Calculated properties

With GFN1-xTB (tight binding), we obtain for InGaN2 (space group P3m1) (-4.5% uniaxial strain along [1-100], other dimensions held) an E<sub>strained</sub> − E<sub>unstrained</sub> of 13.65 meV/atom and a tension-positive uniaxial stress of -6.733 GPa. Calculations on Ba<sub>3</sub>Hf<sub>2</sub>SnO<sub>9</sub> (space group P-3m1, trigonal) with MACE-MPA-0 (machine-learned potential) yield a G<sub>Hill</sub> of 91.27 GPa, a modulus of elasticity (Hill average) of 227.5 GPa, a Poisson's ratio (Voigt–Reuss–Hill average) of 0.246, a longitudinal wave velocity of the polycrystalline aggregate of 5.921 km s⁻¹, an isotropic aggregate V<sub>S</sub> of 3.435 km s⁻¹ and a Debye temperature (elastic) of 462.6 K. With PBE+D3(BJ), we obtain for spinel silicon nitride an energy per atom referenced to the I-43d structure of -30.33 meV/atom. With DFT-PBEsol, we obtain for Si<sub>2</sub>CGe (space group Cm, monoclinic) (+2.4% biaxial strain in the (010) plane) a computed electronic band gap of 0.00 eV. Calculations on Mn<sub>3</sub>Fe<sub>3</sub>C (space group Fd-3m, cubic) with DFT-PBE yield a volume per atom of 10.8 A^3/atom. Calculations on Ti<sub>2</sub>NbTa<sub>2</sub>C<sub>5</sub> (space group R3m, rhombohedral) (-1% uniaxial strain along [1-100]) with DFT-PBEsol yield an electronic DOS in a window of about ±0.2 eV centered on the Fermi energy of 0.303 states/eV per atom, an E<sub>strained</sub> − E<sub>unstrained</sub> of 1.664 meV/atom and a tension-positive uniaxial stress of -5.052 GPa. With HSE06@PBE, we obtain for Sn<sub>3</sub>GeO<sub>8</sub> (space group Cmmm, orthorhombic) a computed min. direct gap of 2.685 eV. With vdW-DF-C09, we obtain for MoAl2 (space group I4/mmm) an electronic DOS in a window of about ±0.2 eV centered on the Fermi energy of 0.939 states/eV per atom and an average Fermi velocity of 3.022 10⁵ m/s. Calculations on sodium chloride with DFT-PBEsol yield an a-axis lattice constant of 5.604 angstrom, a mass per unit volume of 2.206 g cm⁻³ and a ⟨d<sub>NN</sub>⟩ of 2.802 angstrom. When it is measured, a = 5.63 Å (X-ray diffraction) and the density is 2.165 g/cm³ (printed as relative density). With vdW-DF-cx, we obtain for Ta5VC6 (space group P-3m1) an electronic DOS in a window of about ±0.4 eV centered on the Fermi energy of 0.363 states/eV per atom. With DFT-PBEsol, we obtain for Sr<sub>2</sub>CuCoO<sub>6</sub> (space group P4/mmm, tetragonal) (+2% uniaxial strain along [100], other dimensions held) a net magnetic moment μ of 0.31 μB per atom. With PBEsol+D3, we obtain for rutile SnO2 (space group P42/mnm) a computed electronic band gap of 0.40 eV. Measurements on it find a band gap of 3.6 eV (bulk).